Within DFT-r2SCAN, AlFeTa₄ in No. 124 is found to have a normalized volume derivative of the magnetic moment, (V/M)(dM/dV) of 2.26 and a B of 193 GPa. Sc4Ga3Si in Pmm2 was studied in DFT-r2SCAN, where its normalized volume derivative of the magnetic moment, (V/M)(dM/dV) equals 1.40 and its B equals 88.4 GPa. CoGaLa₂ in No. 11 was studied in DFT-r2SCAN, where its normalized volume derivative of the magnetic moment, (V/M)(dM/dV) equals 1.88 and its B equals 42.5 GPa. Within DFT-r2SCAN, vanadium digermanide in No. 180 is found to have a normalized volume derivative of the magnetic moment, (V/M)(dM/dV) of 3.67 and a B of 143 GPa. As₂Ba₂Mn₃O₂ in No. 139 was studied in DFT-r2SCAN, where its normalized volume derivative of the magnetic moment, (V/M)(dM/dV) equals 0.24 and its B equals 63.2 GPa. Within DFT-r2SCAN, As₁₂BaCo₄ in No. 204 is found to have a normalized volume derivative of the magnetic moment, (V/M)(dM/dV) of 1.84 and a B of 111 GPa. Within DFT-r2SCAN, Cr₂MoV₈ in No. 12 is found to have a normalized volume derivative of the magnetic moment, (V/M)(dM/dV) of 12.2 and a B of 155 GPa. Within DFT-r2SCAN, Fe₂MoV₅ in No. 139 is found to have a normalized volume derivative of the magnetic moment, (V/M)(dM/dV) of 3.79 and a B of 150 GPa. Within DFT-r2SCAN, Ga₃Ni₁₂Si in No. 123 is found to have a normalized volume derivative of the magnetic moment, (V/M)(dM/dV) of 1.20 and a B of 211 GPa. Within DFT-r2SCAN, B₂CoMn₂ in No. 127 is found to have a normalized volume derivative of the magnetic moment, (V/M)(dM/dV) of 0.80 and a B of 221 GPa. LaMnNiGe2 in I-4m2 was studied in DFT-r2SCAN, where its normalized volume derivative of the magnetic moment, (V/M)(dM/dV) equals 0.36 and its B equals 100 GPa. CoGaNiTi in No. 216 was studied in DFT-r2SCAN, where its normalized volume derivative of the magnetic moment, (V/M)(dM/dV) equals 0.43 and its B equals 179 GPa. Within r2SCAN+rVV10, AsAuBa₄O in No. 63 is found to have a normalized volume derivative of the magnetic moment, (V/M)(dM/dV) of 1.56 and a B of 39.9 GPa. Within DFT-r2SCAN, MoPRu in No. 62 is found to have a normalized volume derivative of the magnetic moment, (V/M)(dM/dV) of 2.61 and a B of 276 GPa. Within r2SCAN+U, Co₂Mn₃NiO₂₄P₆ in No. 1 is found to have a normalized volume derivative of the magnetic moment, (V/M)(dM/dV) of 0.35 and a B of 128 GPa. Within r2SCAN+rVV10, CrITe in No. 59 is found to have a normalized volume derivative of the magnetic moment, (V/M)(dM/dV) of 0.14 and a B of 18.7 GPa.